formula  space group  case  functional  remark  result
the reaction CHCCH* → CHC* + CH* on Ni/Si-terminated NiSi(111)  -  -  rev-vdW-DF2  this method missed its lab check; the barrier may be too low, as DFT didn't follow the whole path  activation energy from the adsorbed reactant 1.85 eV
amorphous SiO$_2$ surface with an OH density of 4.1 nm⁻²  -  AlCl3 adsorbed on a full inhibitor layer of (dimethylamino)trimethylsilane (bound by SiMe3(NMe2) + H* → SiC3H9* + C2H7N; 2.8 per nm²), supercell area of 1.45 nm²  transition-state theory on HSE06-D3(BJ)//r2SCAN+rVV10  not checked against measurements; one patch of a glass that a learned potential made; the slab has a lower form; with estimated vibrations  Arrhenius E$_{des}$ for intact molecular desorption at 250 °C 0.93 eV; base-10 logarithm of the rate constant for desorption of the intact molecule in s⁻¹ at 150 °C 6.5; base-10 logarithm of the rate constant for desorption of the intact molecule in s⁻¹ at 250 °C 8.6; base-10 logarithm of the rate constant for desorption of the intact molecule in s⁻¹ at 350 °C 10.0
rock salt GaN with Y on 8.33% of the cation sites  -  stress-free, one quasi-random Ga44Y4N48 cell  r²SCAN  the same calculation in HSE06 missed its lab check  theoretical bandgap energy (counting any defect levels) 1.1 eV
zirconium diphosphide  #62  after r2SCAN structural relaxation, unit cell with b < a < c  r2SCAN+SOC  -  G/A (ballistic) across (111) 0.147 ×10¹⁵ S/m²
cyclic surface species [C(CH$_2$CH$_3$)CH$_2$CH$_2$CH$_2$CH] on the Si termination of CoSi$_2$(111)  -  -  optB88-vdW//rev-vdW-DF2  the same calculation in rev-vdW-DF2 missed its lab check  adsorption energy (negative values indicate binding) -0.83 eV; E$_f$ (vs. CH$_4$(g), H$_2$(g)) 5.05 eV
the gas-phase dissociation TaCl2I⁻ → TaCl2 + I⁻  -  -  ωB97M-V//ωB97X-D3(BJ)  not checked against measurements; a ground state's spin is unsure  fragmentation energy at 0 K 1.98 eV
interstitial H near the interface of GeO2 on Ge(001)  -  4.2 Å into the Ge from interface 1, bonded to 2 Ge at charge +1, bonded to 1 Ge at charge -1  TASK  one site in one model; a metastable level in HSE06; its rebonding leaves an atom further out short of a bond; the same calculation in HSE06 missed its lab check  energy of the 0/-1 charge transition level above the valence-band maximum of germanium 0.35 eV
Si0.5Ge0.5(100)-(2×1), with one H on each dimer atom  -  C atom (in C4F6; bonded to 2 F and C, and to Ge of the surface) of reacted hexafluorobutadiene (inserted into a surface Ge-Si bond), coverage 0.82 per nm²  r2SCAN on r2SCAN+rVV10 geometries  one random arrangement of the alloy; other products may be lower  ground-state Bader charge of C 0.96 e; Q$_{Bader}$ of C (final state, incl. core-hole charge) 0.20 e; change in adsorbate Bader electron population from the ground state to the core-hole state (overestimates electron transfer) 0.48
Co  P63/mmc  randomly placed P atoms on Co sites, 3.1 per 100 lattice sites, begun with parallel moments  PBEsol  -  density 9.39 g/cm3; relative volume difference from the pristine crystal with the same number of sites (uncertain by 0.5 percentage points or more) -0.2 %
gas-phase reaction CF3CHCHC(CF3)O → CF2CCHC(CF3)O + HF  -  -  optB88-vdW//PBE0-D3(BJ)  the same calculation in ωB97M-V missed its lab check on main-group barriers  enthalpy of activation at 298 K for a single step 271.9 kJ/mol
w-aluminium nitride  -  Ce$_\text{Al}$ defect, optimal growth conditions for doping, Ce at -2.37 eV and Al at -2.23 eV on a chemical-potential scale where the pure elements are 0  r2SCAN with HSE06 band edges  not converged with the cell's size; not checked against measurements  E$_{form}$ at the VBM (q = +1) 0.24 eV; E$_{form}$ at the VBM (q = 0) 3.18 eV; E$_{form}$ at the VBM (q = -1) 8.64 eV; E$_{form}$ at the VBM (q = -2) 14.79 eV; defect formation energy E^f for a mid-gap Fermi level 3.04 eV
bare Cu(111) versus amorphous HfO2 with 6.7 OH per nm²  -  initial uptake of methoxo(methyl)bis(methylcyclopentadienyl)hafnium with no inhibitor, precursor at 10 Pa  transition-state theory on r2SCAN+rVV10 (no better than guessing on published processes)  this method missed its lab check on sticking probabilities; first steps on ideal surfaces, not a film's selectivity; one patch of a glass that a learned potential made; the limits are for a further step that takes 1 s or no time; this approach missed its lab check on selectivity; uptake on Cu(111) may be too high; uptake on HfO2 may be too low  lower limit of log10 of the uptake-rate ratio Cu(111)/HfO$_2$ at 150 °C -5.3; lower limit of log10 of the uptake-rate ratio Cu(111)/HfO$_2$ at 250 °C -3.3; lower limit of log10 of the uptake-rate ratio Cu(111)/HfO$_2$ at 350 °C -2.9; orders of magnitude by which uptake on Cu(111) is faster than on HfO$_2$ at 150 °C, upper limit 1.2; orders of magnitude by which uptake on Cu(111) is faster than on HfO$_2$ at 250 °C, upper limit 1.7; orders of magnitude by which uptake on Cu(111) is faster than on HfO$_2$ at 350 °C, upper limit 1.4
reaction CH$_2$C(O)CHC(CH$_2$)O* + O* → CH$_2$C(O)CHC(CH)O* + OH* on the Ru(10$\bar{1}$1) surface  -  -  harmonic transition-state theory on rev-vdW-DF2  this method missed its lab check on barriers  log10 of the site-normalized forward rate constant in s⁻¹ at unit coverages, 200 °C -4.5; log10 of the site-normalized forward rate constant in s⁻¹ at unit coverages, 300 °C -1.4; log10 of the site-normalized forward rate constant in s⁻¹ at unit coverages, 400 °C 0.7; log₁₀(k_−1/s⁻¹), reverse step, per site with θ = 1 for each reacting adsorbate, T = 300 °C 4.0
amorphous Ga-Zn oxide (Ga:Zn = 5:1)  -  Zn atom (bonded to 4 O; 3.66 Å from the defect) at an O vacancy holding two H (charge 0; as two H on metals; the missing O was bonded to 3 Ga; nearest metals Ga at 1.6 Å, Ga at 2.0 Å, Ga at 2.1 Å, Ga at 3.5 Å and Ga at 3.5 Å)  LAK on r2SCAN geometries  such values missed their lab check; a learned potential made the glass  ⁶⁷Zn C_Q -28.8 MHz
(11$\bar{2}$3) symmetric tilt boundary about the [1$\bar{1}$00] axis in hexagonal close-packed Ti  -  -  RPBE  not checked against measurements; the work of separation may be too high; may not be converged; may depend on the cell's size; the boundary is a wide layer  work of separation, W$_{sep}$ 3.23 J/m²
reaction Mo((CH3)3CN)(N(CH3)2)* → Mo((CH3)3CN)* + N(CH3)2* on Si-terminated Mo5Si3(110)  -  -  harmonic transition-state theory on RPBE//rev-vdW-DF2  a ligand is bound by another atom than usual; the barrier may be too low, as DFT didn't follow the whole path  log10 k$_f$(200 °C) in s⁻¹ 8.0; log10 k$_f$(300 °C) in s⁻¹ 9.0; log10 k$_f$(400 °C) in s⁻¹ 9.8
4H-carborundum  -  nearest-neighbor B$_\text{C}$–C$_\text{i}$ pair, 4H polytype, charge 0, spin 1/2, on the quasi-cubic site of C, about Cs symmetry, nucleus: C with 4 Si at 1.88 to 1.91 Å, 2.99 Å from the atom with the most spin  r2SCAN on HSE06 geometries  this charge is never the stable one  local spin population from Voronoi analysis 0.009 electrons
hafnium zirconate  #7  C$_\text{i}$ defect, ordered alloy, at the energy minimum of the migration path  HSE06  a rival form or path lies close; not checked against measurements  relaxation volume in charge state -2 with the Fermi level at the valence band maximum 11.2 Å³; relaxation volume (charge state -2, electron reservoir at the CBM) 7.7 Å³
dicobalt hexacarbonyl tert-butylacetylene adsorbed on bare monoclinic ZrO2(-111)  -  coverage 0.75 per nm², intact  r2SCAN+rVV10  not checked against measurements; at best metastable, as a reacted form is lower in r2SCAN+rVV10  E$_{ads}$ (negative for stable adsorption) -1.84 eV
dissociation of adsorbed HCO into adsorbed CO and H on the N/Ti-terminated TiN(100) surface  -  -  r2SCAN+rVV10//rev-vdW-DF2  not checked against measurements  reaction energy at infinite separation of the adsorbed species 0.26 eV
an isolated pair of neutral Be and Ar atoms  -  lowest electronic state found, relative to the separate atoms  scalar-relativistic r2SCAN  not checked against measurements  E$_{int}$ at R = 0.07 Å 9332.3 eV; E$_{int}$ at R = 0.1 Å 5549.2 eV; E$_{int}$ at R = 0.125 Å 3916.4 eV; E$_{int}$ at R = 0.15 Å 2911.9 eV; E$_{int}$ at R = 0.2 Å 1785.5 eV; E$_{int}$ at R = 0.25 Å 1180.7 eV
polar orthorhombic (Pca2_1) Hf$_{0.5}$Zr$_{0.5}$O$_2$, Al on 12.5% of cation sites, Ti on 6.25% of cation sites, compensating O vacancies on 3.12% of O sites  -  mechanically free, single Hf$_{13}$Zr$_{13}$Al$_4$Ti$_2$O$_{62}$ SQS, monodomain, long axis as 1, polarization as 3, sign of P taken from the fluorite reference  r²SCAN  not checked against measurements; the polar phase is strongly distorted; a more distorted form of the stress-free polar phase is lower; uncertain, as one strain is very soft  piezoelectric strain constant d$_{33}$ -7.8 pm/V; piezoelectric strain constant d$_{31}$ -15.2 pm/V; piezoelectric strain constant d$_{32}$ 1.3 pm/V; piezoelectric strain constant d$_{15}$ -18.8 pm/V; piezoelectric strain constant d$_{24}$ 3.0 pm/V
Si(111):F with one F per top Si  -  etch step (*Si)3SiF + HF(g) → (*Si)2SiF2 + *SiH (HF breaking the Si-Si back bond), cell area 1.15 nm²  r2SCAN+rVV10  -  length of the newly formed Si-F bond in the product 1.60 angstrom; length of the newly formed Si-H bond in the product 1.50 angstrom
OH-terminated amorphous HfO$_2$ (6.7 OH nm⁻²)  -  C atom (in C3H9Si; bonded to 3 H and Si; one of 3 alike) of the adsorbed product of the step O-H* + SiMe3(NMe2) → O-SiMe3* + HNMe2, at a coverage of 0.84/nm²  r2SCAN ΔSCF on r2SCAN+rVV10 geometries  its lab check passed, but had no case like this; one small patch, and a learned potential made the glass; the product may have lower forms  C 1s core ionization energy (relative to the vacuum level of the surface with no adsorbate, calibrated using one experimental peak) 288.52 eV
gaseous AlH2(iBu)  -  name: dihydrido(isobutyl)aluminium  ωB97X-D3(BJ)  -  distance between the central Al atom and a coordinating H atom 1.591 angstrom; distance between the central Al atom and a coordinating C atom 1.956 angstrom; smallest C–Al–H bond angle 118 °; widest C–Al–H angle 124 °; bond angle ∠(H–Al–H) 118 °
Σ97 (5 5 12)[1-10] symmetric tilt grain boundary in bcc W  -  -  r2SCAN + Landauer transport  this method missed its lab check  specific resistance (resistance × area) 1.18 fΩ m²; electron reflection coefficient R (mean) 50.0 %; specific Landauer conductance (per unit area) 0.4222 ×10¹⁵ S/m²
O$_2$ group replacing one Se atom in a suspended 1T-HfSe$_2$ monolayer  -  -  r2SCAN+rVV10+SOC  the same atoms are lower as another defect; an unsure charge correction; such values missed their lab check  charge-state transition level (+2/0) referenced to the VBM -0.70 eV; charge-state transition level (+2/0) under the CBM 1.48 eV; ε(+2/0) − E$_{vac}$ -6.42 eV
β-Si$_3$N$_4$(0001) (6.0 NH$_2$/nm², 6.0 NH/nm²) after F substitution of 6.0 NH$_2$/nm²  -  cell area 1.50 nm²  r2SCAN+rVV10  -  back bonds broken per computational cell 0.0
reaction RhH(PF3)4(g) + 4 O3(g) → Rh(s) + 4 POF3(g) + 1/2 H2(g) + 4 O2(g)  -  -  r2SCAN+rVV10//rev-vdW-DF2  this method missed its lab check, putting depositions too far uphill  electronic contribution to the reaction energy -16.95 eV; reaction free energy at 200 °C with each gas at 1 bar -19.12 eV; reaction free energy at 300 °C with each gas at 1 bar -19.56 eV; reaction free energy at 400 °C with each gas at 1 bar -20.00 eV
isolated system of one neutral calcium atom and one neutral vanadium atom  -  lowest state identified, atoms colliding head-on, vs. initial relative kinetic energy  scalar-relativistic MP2  not checked against measurements; far from CCSD(T), as second order isn't enough  minimum internuclear distance at a collision energy of 10 eV 1.461 angstrom
WCl$_5$ precursor or reactant on an unpassivated cubic TaN (100) surface, distorted  -  molecularly adsorbed at 0.65 per nm²  r2SCAN+rVV10  the program warned about an electronic state; the thin slab distorts; the surface is metastable, as it has a lower form  deformation energy of the substrate 1.83 eV; adsorbate contribution to the deformation energy 3.02 eV; ΔE$_{int}$ of the deformed adsorbate and slab -12.08 eV; E$_c$^nl contribution to E$_{ads}$ -0.86 eV; change in zero-point energy upon adsorption 0.05 eV; top harmonic vibrational wavenumber of the adsorbate 335 cm-1
gas-phase reaction HiPr-amd → CH3CH(CH3)NHC(CH3)NH + CH3CHCH2  -  HiPr-amd: N,N'-diisopropylacetamidine  PBE0-D3(BJ)  not checked against measurements  reaction enthalpy Δ$_r$H at T = 298 K 82.9 kJ/mol; reaction entropy change, ΔS$_r$, at 298 K and 1 bar 182 J/(mol K)